Calculated properties

When cleavage on the (10-10) plane of SnS2 [P-3m1] (1T polytype, cut between atomic planes 1.06 Å apart, with S outermost on both sides) is calculated with r2SCAN+rVV10 (remark: on a k-mesh that may miss the band edges), the calculated band gap (at a rigid opening of 0.15 Å) is 1.69 eV, the calculated band gap (at a rigid opening of 0.3 Å) is 1.61 eV, the calculated band gap (at a rigid opening of 0.45 Å) is 1.54 eV, the calculated band gap (at a rigid opening of 0.51 Å) is 1.51 eV, the calculated band gap (at a rigid opening of 0.6 Å) is 1.48 eV and the calculated band gap (at a rigid opening of 0.8 Å) is 1.37 eV.

We ran HSE06 on r2SCAN geometries on BAs [F-43m] (under hydrostatic tension) (remark: on a coarse k-mesh that may miss the band edges) and found that its band gap (at r2SCAN's highest stress) is 0.51 eV.

We ran r2SCAN+rVV10 on cleavage fracture on (0001) planes in Bi2Te3 [R-3m] (tetradymite structure, fracture plane between layers 2.97 Å apart, Te on both new surfaces) (remark: on a k-mesh that may miss the band edges) and found that its calculated band gap (at a rigid opening of 1.05 Å) is 0.81 eV, its calculated band gap (at a rigid opening of 1.4 Å) is 0.82 eV, its calculated band gap (at a rigid opening of 1.9 Å) is 0.83 eV, its calculated band gap (at a rigid opening of 2.6 Å) is 0.84 eV and its calculated band gap (at a rigid opening of 3.6 Å) is 0.84 eV.

When CdTe [F-43m] (isotropic in-plane tensile strain, (110) orientation, out-of-plane lattice spacing optimized) is calculated with DFT (r2SCAN) (remark: on a k-mesh that may miss the band edges), the calculated band gap (at 10% biaxial strain) is 0.17 eV.

We ran DFT (r2SCAN) on AlP [F-43m] ([110] tensile deformation with full transverse and shear relaxation) (remark: on a k-mesh that may miss the band edges) and found that its calculated band gap (at 27.5% tensile strain) is 0.00 eV and its calculated band gap (at 30% tensile strain) is 0.00 eV.

We ran r2SCAN+rVV10 on cleavage on the (0001) plane of Bi2Se3 [R-3m] (tetradymite structure, cut between atomic planes 2.80 Å apart, with Se outermost on both sides) (remark: on a k-mesh that may miss the band edges) and found that its calculated band gap (at a rigid opening of 0.15 Å) is 0.65 eV, its calculated band gap (at a rigid opening of 0.3 Å) is 0.69 eV, its calculated band gap (at a rigid opening of 0.45 Å) is 0.72 eV, its calculated band gap (at a rigid opening of 0.6 Å) is 0.74 eV, its calculated band gap (at a rigid opening of 0.8 Å) is 0.75 eV and its calculated band gap (at a rigid opening of 1.05 Å) is 0.77 eV.

We ran DFT (r2SCAN) on cleavage fracture on (10-10) planes in InN [P63mc] (wurtzite-type, cleavage plane between layers spaced 2.05 Å apart, exposing indium and nitrogen on each face) (remark: on a k-mesh that may miss the band edges) and found that its calculated band gap (at a rigid opening of 0.15 Å) is 0.00 eV, its calculated band gap (at a rigid opening of 0.3 Å) is 0.00 eV, its calculated band gap (at a rigid opening of 0.45 Å) is 0.00 eV, its calculated band gap (at a rigid opening of 0.6 Å) is 0.00 eV, its calculated band gap (at a rigid opening of 0.8 Å) is 0.00 eV and its calculated band gap (at a rigid opening of 1.05 Å) is 0.00 eV.

We ran DFT (r2SCAN) on BN [P63mc] (WZ, (0001)[2-1-10] shear loading, other σij = 0) (remark: on a coarse k-mesh that may miss the band edges) and found that its band gap (at r2SCAN's highest stress) is 3.49 eV.